{"compound": "HfO2 on Si(110) with an interfacial SiO2 layer", "system": "Si atom (bonded to 3 Si at 2.33 to 2.36 Å; 0.0 Å from the defect's centre; 0.4 Å into the Si from the Si/SiO2 interface at the channel's upper face) at a Si dangling bond (backed by three Si, a centre of the Pb family) (charge -1; 0.4 Å into the Si from the Si/SiO2 interface at the channel's upper face) in a stack", "method": "PBEsol ΔSCF on HSE06 geometries", "remark": "atoms' shifts narrowly missed their lab check; one small model of the interface; the frozen core made Si's shifts 12% too large in test molecules", "Si 2p BE shift (zero at the mean line inside defect-free Si) [eV]": -1.26, "initial-state term of the Si 2p XPS chemical shift, measured from the mean peak position within the Si layer of the defect-free model [eV]": -1.30, "screening contribution to the Si 2p binding-energy shift with respect to the average inside the silicon without the defect [eV]": 0.04}